First-principles data

crystal	case	functional	remark	lower limit of log10 of the uptake rate on Ru(0001) over that on HfO2 (150 °C)	upper limit of log10 of the uptake rate on Ru(0001) over that on HfO2 (150 °C)
clean ruthenium (0001) versus OH-terminated amorphous HfO$_{2}$ (6.7 OH/nm²)	initial uptake of tris(acetylacetonato)ruthenium with no inhibitor, p$_{precursor}$ = 10 Pa	transition-state theory on r2SCAN+rVV10 (no better than guessing on published processes)	this method missed its lab check on sticking probabilities; first steps on ideal surfaces, not a film's selectivity; one patch of a glass that a learned potential made; the limits are for a further step that takes 1 s or no time; this approach missed its lab check on selectivity; uptake on Ru(0001) may be too high	0.0	6.2